First-principles data

crystal; space group; theory; elastic constant C13 [GPa]; elastic constant C33 [GPa]; elastic constant C44 [GPa]; Poisson's ratio (Hill average); Vickers hardness (empirical estimate) [GPa]; longitudinal speed of sound in a polycrystal [km/s]
Ga5As4Sb; I-4m2; DFT (r2SCAN); 47.26; 109.6; 54.23; 0.236; 6.578; 4.854